compound, symmetry, system, method, remark, result
C substituting for Si at the coincidence interface of tetragonal WSi2(110) with Si-terminated 3C-SiC(111), -, "one solute atom per 0.71 nm², matched at 4:9 surface cells, rotated by 0.2°, SiC strained by -1.7% and -2.5%", r2SCAN, "this method missed its lab check; an idealized interface, with no sites tried inside the SiC; a lower, rearranged form isn't counted; includes a transfer of charge that parted faces wouldn't have", "ΔW_sep per solute atom (Rice-Wang), solute on the SiC fracture surface, negative for embrittlement -0.55 eV; solute effect on work of separation, ΔW_sep per unit area, solute on the SiC cleavage surface -0.12 J/m²"
atomic Cl adsorbed on Si-terminated PtSi(011) (axes b < a < c) precovered with 6.3 Cl per nm², -, 1.58 nm² cell, rev-vdW-DF2, "the layer rearranges into a higher form than its reference, and a lower one may exist", Bader charge on the adsorbate (net) -0.70 e; Δφ on adsorption -0.02 eV; highest harmonic vibrational frequency of the adsorbate 339 1/cm
"aqueous conversion of [WO2(C2H2O3)(OH)2]²⁻ (distorted octahedral, singlet, ligand bound by 1 alcohol O and 1 carboxyl O) to [WO3(C2H2O3)]²⁻ (trigonal bipyramidal, singlet, ligand bound by 1 alcohol O and 1 carboxyl O)", -, "balanced by liquid water; ligand, in any protonation state: glycolate", r2SCAN-D4/SMD//B3LYP-D4 with no outer waters, not checked against measurements, ΔG°(25 °C) -10.7 kJ/mol
"ZnO (wurtzite), In content 8.33% of cation sites, compensating cation vacancies 4.17% of cation sites", -, "stress-free, single Zn₄₂In₄O₄₈ special quasirandom structure, collective polarization reversal through the hexagonal-BN-like intermediate", r2SCAN+rVV10, -, mean anion travel with respect to the cation sublattice 1.153 Å; effective charge per anion over the polarisation reversal path -1.99 e
W(110)/m-HfO₂(010)/W(110) (+5.6 O/nm²), -, "W atom (bonded to 10 W at 2.59 to 3.18 Å, 1 Si at 2.68 Å and 1 Hf at 3.34 Å; bonded to the added Si; in the electrode's outer plane) at Si on Hf's site (2.0 Å into the monoclinic HfO2(010) from the electrode's outer plane) in a stack", LAK ΔSCF on r2SCAN geometries, atoms' shifts narrowly missed their lab check; one small model of the interface; includes a wider rearrangement of the stack, W 4f chemical shift relative to the same atom in the absence of the defect -0.59 eV
monoclinic hafnia, -, "oxygen–hafnium divacancy, 3-coordinate O site, mean O–Hf bond length 2.08 Å, spin-only moments 0 μB (charge -2) and 1 μB (charge -3), charge -2 in a higher-lying local minimum", DD-r2SCAN, "such barriers missed their lab check, and real ones can be far lower", "classical electron-capture energy barrier from the crossing of the configuration-coordinate curves, initial charge -2 0.00 eV; Marcus electron-capture barrier, q = -2 0.00 eV"
amorphous In-Ga-Zn-O (In:Ga:Zn = 3:1:1), -, "Zn atom (bonded to 4 O; 2.35 Å from the defect) at an O vacancy (charge 0; the missing O was bonded to 2 In and 2 Zn; nearest metals In at 1.6 Å, In at 1.8 Å, Zn at 2.3 Å, Zn at 2.5 Å and Zn at 3.2 Å)", LAK on r2SCAN geometries, "such values missed their lab check; a learned potential made the glass; includes a lasting rearrangement of the glass; the sign means little, as η is near 1", C_Q(⁶⁷Zn) 23.7 MHz
orthorhombic iridium monosilicide, "Pnma, no. 62", "interstitial Cr diffusion, lattice parameters b < a < c", optB86b-vdW on r2SCAN geometries, not checked against measurements, "energy barrier for migration parallel to [010] 2.03 eV; migration barrier within the (100) plane 2.03 eV; activation energy for migration in three dimensions 2.11 eV; formation energy of the highest transition state for Cr migration, referenced to bulk Cr 3.75 eV"
MoF6 adsorbed on Si-terminated tetragonal MoSi2(112) precovered with 7.3 F per nm², -, 1.24 nm² cell, rev-vdW-DF2, "the surface itself rearranges; the layer rearranges into a higher form than its reference, and a lower one may exist; may include a further rebuilding of the surface", nearest-neighbour F_ads–Si_surf distance 1.71 Å; maximum Mo-F bond length within the adsorbate 2.26 Å
amorphous In-Ga-Zn-O (In:Ga:Zn = 1:2:1), -, "Ga atom (neighbours O at 1.84, 1.85 and 1.86 Å; H at 1.62 Å; nearest metal Zn at 3.00 Å; 1.62 Å from the defect) at an O vacancy holding two H (charge +2; as one H on metal and a hydroxyl; the missing O was bonded to 2 Ga and 1 Zn; nearest metals Ga at 1.7 Å, Zn at 2.1 Å, Ga at 2.9 Å, Ga at 3.1 Å and Zn at 3.3 Å)", HSE06 ΔSCF on r2SCAN geometries, "not checked against measurements; a learned potential made the glass; includes a lasting rearrangement of the glass; without the cell's charged background, about 0.2 eV higher per unit of positive charge", "Ga 2p chemical shift in binding energy, referenced to the average of all Ga sites in the defect-free film 0.06 eV"
Cl on O's site in amorphous Ga-Zn oxide (Ga:Zn = 5:1), -, -, DD-PBE0, a learned potential made the glass; not checked against measurements, "standard deviation over sites of the Fermi level, counted upwards from the conduction band minimum, at which the ion takes two electrons and parts into a neutral O vacancy and a distant ion (charge +1) 0.33 eV"
orthorhombic dimolybdenum carbide, "Pbcn, no. 60", "N at an interstitial site, N kicks out one C and occupies its site, NH₃ and H₂ partial pressures of 1 bar each, neglecting compound formation", r2SCAN, "not checked against measurements; the lowest interstitial has a host atom off its site, which may take a high barrier to reach; in the undisturbed crystal it would dissolve less, bind to vacancies more strongly and perhaps move faster", base-10 logarithm of the solid solubility of nitrogen at 100 °C in atoms per matrix atom -16.4; base-10 logarithm of the solid solubility of nitrogen at 400 °C in atoms per matrix atom -8.5; base-10 logarithm of the solid solubility of nitrogen at 800 °C in atoms per matrix atom -4.7
cubic Y2O3, Ia-3, "Al on Y's site next to Ge on Y's site, charge 0, spin 1/2, on the Y site with 6 O at a mean 2.28 Å and the Y site with 6 O at a mean 2.28 Å, about C1 symmetry, nucleus: O with 3 Y at 2.16 to 2.23 Å, 2.63 Å from the atom with the most spin", DD-PBE0 on HSE06 geometries, this charge is never the stable one, isotropic hyperfine interaction with the oxygen-17 nucleus -41.1 MHz; anisotropic ¹⁷O hyperfine coupling constant b (A∥ = a + 2b) -9.68 MHz; CQ(¹⁷O) -1.91 MHz; N↑ − N↓ in the atom's Voronoi cell 0.074 electrons
zinc-blende BP, F-43m, "Cl on P's site, charge +2", HSE06 (partly with r2SCAN force constants) + T-matrix, "not checked against measurements; from a small supercell, whose images affect the defect strongly", lowest phonon scattering resonance frequency (sharp or broad) from phase-shift analysis 4.3 THz
the gas-phase protolysis W(NH2)3Cl3 + NH3 → W(NH2)4Cl2 + HCl, -, -, r2SCAN-D4//ωB97X-D3(BJ), the same calculation in ωB97M-V missed its lab check on activation energies, enthalpy change at 298 K from the separated reactants to the singlet activated complex of step 2 of 2 30.5 kJ/mol
magnesium diffusion in bulk face-centered cubic rhodium, -, -, RPBE, the same calculation in r2SCAN missed its lab check, Q = E_f + Em (E_f = 0 if no defect must form) 3.31 eV
"α-Al₂O₃(0001) with a hydroxylated surface: terminal OH 5.1 nm⁻², bridging OH 5.1 nm⁻²", -, "reaction O-H* + SiH3(NiPr2) → O-SiH3* + HNiPr2 (first ligand exchange), cell cross-section 1.37 nm² parallel to the surface", r2SCAN+rVV10, not checked against measurements, binding energy before reaction (negative if bound) -0.75 eV; energy of the separated products relative to the separated reactants -0.88 eV; energy change from separated reactants to products still adsorbed on the surface -1.46 eV; desorption energy of the gaseous product 0.58 eV
monoclinic zirconium dioxide, -, "defect pair of Zr-site Sr and O-site C, minimum-energy configuration at every charge state", r2SCAN, its two charges lie on unlike sites or axes; not checked against measurements, E(2+/0) - E_VBM 2.46 eV; pressure coefficient of ε(+2/0) − EV -3 meV/GPa; d[EC − ε(+2/0)]/dP 3 meV/GPa
4H-silicon carbide, -, "defect pair of C-site S and C-site O, 4H polytype, charge 0, on the C site with 4 Si at 1.89 Å and the C site with 4 Si at 1.88 to 1.90 Å, atom: Si with 1 O at 1.67 Å, 2 C at 1.88 to 1.91 Å, 2 Si at 2.32 to 2.62 Å and 1 S at 2.58 Å, 1.7 Å from the defect", r2SCAN, -, net Bader charge on Si in the ground state 1.91 e; Δq_Bader(Si) relative to the pristine bulk -0.83 e
the aqueous oxidation of the Si-B bond of SiH2(OH)-BH3⁻ (a cluster model of boron-doped silicon) by H2SO5, -, "3 further explicit waters, etchant at 1 mol/L, its parts already together, multistep oxidation", LC-ωPBE-D3(BJ)/SMD//B3LYP-D4, this method missed its lab check, "relative Gibbs energy of the pre-reactive complex (25 °C, separated reactants as zero) 8.9 kJ/mol; free energy of TS1 (H transfer) relative to isolated reactants at 25 °C 65.5 kJ/mol; free energy of INT1 (bond still intact) relative to isolated reactants at 25 °C -13.6 kJ/mol; free energy of the second transition state (Si–O bond formation and hydrogen transfer) with respect to the isolated reactants at 25 °C -2.4 kJ/mol; Gibbs free energy change from the separated reactants to the second intermediate, an adduct, at 25 °C -3.4 kJ/mol; Gibbs free energy of the third intermediate (adduct) relative to the separated reactants at 25 °C -2.5 kJ/mol"
H-terminated Si(111) (one H per surface Si atom), -, "etch step (*Si)3Si• + IF5(g) → (*Si)3SiF + IF4(g) (the dangling bond taking F from IF5), computational cell spanning 1.15 nm² in the surface plane", rev-vdW-DF2//r2SCAN+rVV10, "r2SCAN+rVV10 missed its lab check on barriers; a state is metallic, and so sensitive to the k-mesh; semilocal DFT tends to lower or remove radicals' barriers", "reverse activation energy relative to the adsorbed products 2.33 eV; overall Ea (max. rise from any state to a later one, incl. desorption) 0.80 eV"
Si-O bond cleavage of the [SiF₃-OAl(OH)₃]⁻ cluster (model of Al silicate) by HF₂⁻ (aq), -, "3 additional explicit water molecules, 1 M etchant, associative mechanism", ωB97M-V/C-PCM//B3LYP-D4, "this method missed its lab check; continuum solvation is poor at so high a charge; includes the metal's uptake of water; the metal may hold too few waters; forms with a further bridge, which can be much lower, were left out", "relative Gibbs energy of the pre-reactive complex (25 °C, separated reactants as zero) 26.3 kJ/mol; free energy of the Si–F bond-forming transition state TS1 relative to the isolated reactants at 25 °C 36.5 kJ/mol; Gibbs energy change from the separated reactants to the first intermediate (adduct) at 25 °C -4.3 kJ/mol; free energy of the second transition state (Si–O bond formation and hydrogen transfer) with respect to the isolated reactants at 25 °C 22.9 kJ/mol; Gibbs free energy change from the separated reactants to the second intermediate, an adduct, at 25 °C -4.6 kJ/mol; Gibbs free energy change at 25 °C from the isolated reactants to the third transition state (transfer of hydrogen) 6.3 kJ/mol"
second intermediate species in Si–N bond rupture via HF attack on SiF₃-NHSiH₃ (a molecular model of silicon nitride) in water, -, "6 further explicit waters, etchant at 1 mol/L, associative path; at this point: adduct", ωB97M-V/SMD//B3LYP-D4, -, WBI(Si–N_leaving) 0.49; IAO atomic charge at the Si centre 2.06 e; q_IAO(leaving N) -0.97 e
gas-phase dissociative ionization e⁻ + FeCpEt(CO)2 → FeCp(CO)2 + C2H5⁺ + 2 e⁻, -, -, ωB97M-V//ωB97X-D3(BJ), not checked against measurements, thermochemical threshold at 0 K 9.67 eV
gaseous Te(OMe), -, name: methoxotellurium, G0W0@ωB97X-D3(BJ)//ωB97X-D3(BJ), not checked against measurements, "vertical ionization energy from occupied level 1 (counted from the HOMO, degenerate levels as one) 8.2 eV; vertical ionization energy from occupied level 2 (counted from the HOMO, degenerate levels as one) 8.6 eV; vertical ionization energy from occupied level 3 (counted from the HOMO, degenerate levels as one) 9.1 eV; vertical ionization energy from occupied level 4 (counted from the HOMO, degenerate levels as one) 11.1 eV; vertical ionization energy from occupied level 5 (counted from the HOMO, degenerate levels as one) 11.8 eV; vertical ionization energy from occupied level 6 (counted from the HOMO, degenerate levels as one) 15.0 eV"
SiH3CH3 adsorbed on Si-terminated TaSi2(10-12) precovered with 6.5 I per nm², -, 1.53 nm² cell, r2SCAN+rVV10//rev-vdW-DF2, "a rough estimate, and no saddle; the path's top lies elsewhere", "barrier to passage of the molecule through the surface layer, measured from the gas phase 1.20 eV"
"indium zinc oxide (amorphous, 1 In per 1 Zn)", -, "Zn atom (bonded to 5 O; 2.68 Å from the defect) at an O vacancy (charge +2; the missing O was bonded to 2 In and 2 Zn; nearest metals In at 2.4 Å, In at 2.7 Å, Zn at 2.7 Å, Zn at 2.7 Å and Zn at 2.7 Å)", HSE06 on r2SCAN geometries, such values missed their lab check; a learned potential made the glass, C_Q(⁶⁷Zn) 18.7 MHz
otherwise bare GaAs(110), -, "reaction CH3* + H* → CH4(g) (recombinative desorption) at two bonded surface atoms (Ga-CH3 and P-H), cell cross-section 1.35 nm² parallel to the surface", transition-state theory on rev-vdW-DF2//r2SCAN+rVV10, r2SCAN+rVV10 missed its lab check on barriers; a higher saddle may lie on the way, log10(k/s⁻¹) at 400 °C 0.3; log10(k/s⁻¹) at 550 °C 2.7; log10(k/s⁻¹) at 700 °C 4.3
α-cristobalite SiO2(101) with 4.9 single silanols per nm², -, "reaction Zn-O-H* + LaCp3 → Zn-O-La(C5H5)2* + CpH (next cycle's ligand exchange; following O-H* + ZnMe2 → O-ZnMe* + CH4 and then O-ZnMe* + H2O → O-Zn(OH)* + CH4; the grafted Zn is bonded to one O and one OH of the surface), 1.63 nm² cell", HSE06-D3(BJ)//r2SCAN+rVV10 with a ωB97M-V cluster correction, not checked against measurements; includes a rearrangement of the surface; other bonds change too, initial-state adsorption energy ΔE_ads (negative if energetically favourable) -1.70 eV
[Rh(C₃H₂O₄)(H₂O)₄]+ in aqueous media, -, "octahedral, singlet, ligand bound by 2 carboxyl O; ligand, in any protonation state: malonate", B3LYP-D4/C-PCM with no outer waters, -, length of the O–H bond to the most positive H atom 0.975 Å; zero point energy EZP 418.5 kJ/mol; CN of Rh 6
cleavage of the Ge–Ge bond in Ge(GeH₃)(OH)₂-GeH₃ (Ge cluster model) by HF in aqueous solution, -, "no further explicit waters, etchant at 1 mol/L, an alternative to the lowest path found, dissociative path", PBE0-D3(BJ)/SMD//B3LYP-D4, this method missed its lab check; ωB97M-V's barriers for Ge and SiGe are far above those from measured etch rates, "free energy of activation ΔG_act (25 °C, max. rise from reactants or any prior minimum) 188.0 kJ/mol"
amorphous In-Ga-Zn-O (In:Ga:Zn = 5:1:3), -, "In atom (bonded to 5 O; 3.83 Å from the defect) at interstitial H (charge -1; as a hydroxyl; nearest metals Zn at 2.6 Å, In at 2.6 Å, Ga at 2.6 Å, Zn at 2.6 Å and Ga at 2.7 Å)", HSE06 on r2SCAN geometries, "such values missed their lab check, which had only other elements; a learned potential made the glass; it may ionize in a larger cell; metals trap two of the electrons, and in HSE06 such forms are almost never as stable as charge +1; includes a lasting rearrangement of the glass", quadrupole coupling constant C_Q of ¹¹⁵In 271 MHz